Simulation summary

bare W(110), one impact of a neutral 50 eV Ar atom, incident at 30° from the normal, on a line that passes 0.55 Å from W at the top and 0.63 Å from W 2.1 Å below the top, slab at 0 K, depths below the host's highest atom, negative above it
functional: r2SCAN molecular dynamics
remark: one trajectory, not a mean
gain in potential energy (at 24.4 fs): 34.75 eV
gain in potential energy (at 30.1 fs): 7.91 eV
gain in potential energy (at 41.4 fs): 5.26 eV
gain in potential energy (at 52.2 fs): 9.96 eV
gain in potential energy (at 57.7 fs): 10.86 eV
gain in potential energy (at 68.5 fs): 10.18 eV